[r2SCAN] AuPdSn2 (P-3m1): mean density of states in a window of roughly ±0.2 eV centred on E_F = 0.322 states/eV per atom, mean Fermi speed = 10.25 10⁵ m/s
[GFN1-xTB (tight binding)] ZrS2 (Fm-3m): mean density of states in a window of roughly ±0.2 eV centred on E_F = 0.644 states/eV per atom, mean Fermi speed = 1.250 10⁵ m/s
[LAK] Ba2AsTaO6 (P4/mmm): mean density of states in a window of roughly ±0.2 eV centred on E_F = 0.048 states/eV per atom
[r2SCAN] WNb (Cmmm): mean density of states in a window of roughly ±0.2 eV centred on E_F = 0.651 states/eV per atom, mean Fermi speed = 7.205 10⁵ m/s
[r2SCAN] NbWMo (P3m1), at 6 GPa: mean density of states in a window of roughly ±0.2 eV centred on E_F = 0.455 states/eV per atom, mean Fermi speed = 8.233 10⁵ m/s
[LAK] TaTi2Al6 (C222), at 10 GPa (remark: doubtful: the average over energy may be far from the value at the Fermi level itself, and can even change the other way): mean density of states in a window of roughly ±0.2 eV centred on E_F = 0.939 states/eV per atom
[PBE+D3(BJ)] AgGaSSe (Pm), -1.5% biaxial strain in the (010) plane (remark: doubtful): mean density of states in a window of roughly ±0.2 eV centred on E_F = 0.347 states/eV per atom, energy relative to the unstrained structure = 3.309 meV atom⁻¹
[PBE] WMoP2Br2 (P-6m2): mean density of states in a window of roughly ±0.2 eV centred on E_F = 0.984 states/eV per atom